First-principles data

crystal	theory	remark	segregation energy from its most stable site in bulk Rh (negative if bound) [eV]
O diffusion in the Σ9 symmetric tilt grain boundary of fcc Rh with (114) boundary plane and [11̄0] tilt axis	DFT-PBEsol	the same calculation in r2SCAN missed its lab check	-1.30